Computed values

We ran PBEsol on r²SCAN+rVV10 geometries on (001)-oriented polar orthorhombic ZrO$_{2}$ (space group Pca2_1) between short-circuited tantalum-terminated TaN(111) electrodes (8 cation layers, rock-salt TaN strained to match the film, abrupt interfaces, single domain, polarization referenced to cubic fluorite) (remark: not checked against measurements; an electrode reconstructed) and found that its out-of-plane electric field in the film (negative if it opposes the polarization) is 2.9 MV/cm. We ran LDA on r²SCAN+rVV10 geometries on a shorted capacitor of wurtzite Al0.67Sc0.33N (0001) on Pt(111) and under Al(111) (8 cation planes thick, ordered alloy with zigzag chains of the rarer cation, fcc Pt and fcc Al strained to fit the film, abrupt single-domain model, polarized toward the top interface) (remark: not checked against measurements) and found that its out-of-plane electric field in the film (negative if it opposes the polarization) is -4.1 MV/cm. When a tetragonal P4mm BaTiO$_{3}$(001) ferroelectric capacitor with Ir(001) electrodes under short-circuit boundary conditions (16 cation planes thick, ending in TiO2 below and BaO above, fcc Ir strained to fit the film, abrupt single-domain model, polarized toward the top interface) is calculated with PBEsol on r²SCAN+rVV10 geometries (remark: not checked against measurements), the out-of-plane electric field in the film (negative if it opposes the polarization) is 1.5 MV/cm. We ran RPBE on r²SCAN+rVV10 geometries on the Mo(110)/wz-Al$_{0.67}$Sc$_{0.33}$N(0001)/Mo(110) heterostructure under short-circuit conditions (6 cation monolayers, alloy ordered with zigzag chains of the minor cation, misfit taken up by straining the bcc Mo, atomically abrupt interfaces, no domain walls) (remark: not checked against measurements; the film is so thin that its interfaces distort its middle) and found that its out-of-plane electric field in the film (negative if it opposes the polarization) is 3.9 MV/cm. We ran LDA on r²SCAN+rVV10 geometries on a short-circuited SrIrO$_{3}$/PbTiO$_{3}$/SrIrO$_{3}$ (001) capacitor with a tetragonal P4mm film and IrO$_{2}$-terminated electrodes (abrupt interfaces, cubic-phase perovskite SrIrO$_{3}$ strained to match a single-domain, PbO-terminated film of 17 cation planes) (remark: not checked against measurements; a band edge is near the Fermi level in r2SCAN+rVV10, so carriers may spill into the film) and found that its out-of-plane electric field in the film (negative if it opposes the polarization) is -2.9 MV/cm. We ran r²SCAN+rVV10 on (0001)-oriented wurtzite-type GaN between Mo-terminated MoN(0001) electrodes at zero bias (8 cation planes thick, NiAs-type MoN strained to fit the film, single domain) (remark: not checked against measurements; an interface reacted; carriers spilled into the film in r2SCAN+rVV10, so barriers and fields reflect a pinned band edge, not the interface) and found that its out-of-plane electric field in the film (negative if it opposes the polarization) is 3.3 MV/cm. We ran RPBE on r²SCAN+rVV10 geometries on a shorted capacitor of polar (Pca21) ZrO2 (001) between Si-ended NiSi2(001) electrodes (8 cation planes thick, fluorite-type NiSi2 strained to fit the film, abrupt single-domain model, polarization counted from cubic fluorite) (remark: not checked against measurements; the electrode is strained by up to 5.8%; an electrode reconstructed) and found that its out-of-plane electric field in the film (negative if it opposes the polarization) is -0.5 MV/cm. When a RuO$_{2}$(110)/BaTiO$_{3}$(001)/RuO$_{2}$(110) capacitor (P4mm film, O-terminated electrodes) under short-circuit conditions (11 cation planes thick, ending in BaO, rutile RuO2 strained to fit the film, single domain) is calculated with TASK on r²SCAN+rVV10 geometries (remark: not checked against measurements; an interface reacted; sensitive to spin), the out-of-plane electric field in the film (negative if it opposes the polarization) is -0.5 MV/cm.